r2SCAN+U gives RbFeF4 [I4_1/a] a density of 3.40 g/cm³.

r2SCAN+U predicts that LiWF4 [P2/c] has a density of 6.31 g/cm³ and an energy above competing phases of 77 meV/atom.

r2SCAN+U predicts that LiFeF4 [Pnc2] has a density of 3.60 g/cm³ and an energy above competing phases of 7 meV/atom.

DFT (r2SCAN) gives NaTl2AlF6 [Fm-3m] a density of 6.63 g/cm³, an energy above competing phases of -43 meV/atom and a cohesive energy of 4.40 eV/atom.